- In1 Pd3 (space group P63/mmc), (0001)-oriented surface, d_slab = 11.3 Å: HISS (remark: doubtful: it includes the strain energy of another functional's geometry) surface energy per unit area 1.23 J/m²
- La5Au (space group P4/mmm), Ca substituting for La (next to 12 La), 1 in 20: MS0 DOS within ~0.4 eV of E_F 1.258 states/eV per atom
- Cs1 I1 O6 Pd1 (space group P312): DFT-r2SCAN formation energy from the elements -0.75 eV per atom
- Cd1 Hg1 Te2, (001) slab, roughly 12 angstroms thick, using the ordered phase's crystallographic axes: HSE12s theoretical E_g^dir 1.503 eV
- Al4 Ir2 Rh1 Ti1 (space group R-3m): DFT-PBEsol (remark: not the ground state) theoretical bandgap energy 0.00 eV
- Cd2 Pb4 Se5 Te1 (space group C2): PET-MAD-S 1.6 (machine-learned potential) formation energy from the elements -0.62 eV per atom
- I1 Nb1 O2 (space group Pnma), isolated sheet, 2L: r2SCAN+D3(BJ) cleavage energy E_cl 0.26 J/m²
- Cd1 Mg3 O8 Sn2 (space group Imm2), neutral Cd(Mg) center (6-fold site), 28-atom cell, μ_i = μ_i(pure element): DFT-PBEsol ΔE_f 3.80 eV
- LiMgPdSn-type TiFeCoSn, (110)-oriented surface, d_slab = 6.3 Å: DFT-r2SCAN (remark: doubtful) mean NN distance 2.590 Å, slab thickness between the outermost nuclei 4.679 Å, min. internuclear distance 2.516 Å
- Bi2 Nb4 Si1 (space group I4/mcm), (101)-oriented surface, d_slab = 11.1 Å: GAM DOS within ~0.2 eV of E_F 0.785 states/eV per atom
- As1 P1 (space group R-3m), Te(P) center, substitution level 1/26: rVV10 DOS within ~0.4 eV of E_F 0.228 states/eV per atom
- YRh2Sn (space group P4/mmm), neutral Sn vacancy, 32-atom cell: DFT-r2SCAN mean outward relaxation of the nearest neighbours around the defect -0.029 Å, maximum host-atom displacement Δr_max 0.272 Å